| Formula | Space group | System | Method | Remark | Result | measured |
|---|---|---|---|---|---|---|
| Na2CO3 | C2/m | -2.4% biaxial strain in the (001) plane | DFT-PBE | - | E(ε) − E(0) 5.222 meV atom⁻¹; direction-averaged in-plane stress σip (positive for tension) -2.794 GPa | - |
| BiRuFe2O6 | R3, no. 146 | - | MACE-MPA-0 (machine-learned potential) | - | shear modulus (VRH average) 35.76 GPa; polycrystalline Young's modulus (Hill) 96.82 GPa; elastic stiffness constant C11 176.5 GPa; elastic stiffness constant C12 94.18 GPa; elastic stiffness constant C13 83.68 GPa; elastic stiffness constant C33 132.6 GPa | - |
| AuCl | Fm-3m, no. 225 | - | SevenNet-0 (machine-learned potential) | - | V/N 23 Å³/atom | - |
| ordered Mg0.25Cd0.25Zn0.5S | P3m1, no. 156 | - | DFT-PBE | - | V/N 22 Å³/atom | - |
| ZrMoO5 | Pmn2_1, no. 31 | - | PET-OMAD-S (machine-learned potential) | - | maximum zone-centre phonon frequency ω_max of the modelled cell 934.0 cm-1 | - |
| Ga3P2As | P3m1 | - | DFT-PBE | - | Debye temperature (elastic) 387.9 K | - |
| ScB3N4 | P-43m, no. 215 | same cell size and shape as AlB3N4 | rSCAN | - | calculated bandgap energy 3.2 eV | - |
| LaVO3 | Pm-3m, no. 221 | same cell size and shape as NdVO3 | hybrid DFT (HSE06) | doubtful | largest atomic spin magnetic moment 1.767 Bohr magnetons | unstrained LaVO3 (phase not stated): ordered moment 1.31 μB (for V, 4.2 K) |
| Ge5Si3 | Cm | +1.5% uniaxial strain along [100] | HSE06@PBE | - | calculated bandgap energy 0.9 eV | - |
| CoPd3 | P6_3/mmc, no. 194 | under 4 GPa pressure | EAM (force field) | - | enthalpy relative to the P4/mmm phase -44.22 meV atom⁻¹ | - |
| InGa4P2Sb3 | R3m | -1.5% biaxial strain in the (0001) plane | PBE+D3(BJ) | - | DOS near EF (about ±0.2 eV) 0.028 states/eV per atom | - |
| SnReS4 | Imma, no. 74 | - | DFT (r2SCAN) | - | net magnetic moment μ 0.2 Bohr magnetons per atom | - |